{"formula": "Ca2CuGa3Al4", "sg": "#21", "case": "point defect In_{Ga} (5-fold site), site fraction 1/9", "xc": "PET-MAD-S 1.6 (machine-learned potential)", "ΔE_sub [eV]": 0.63}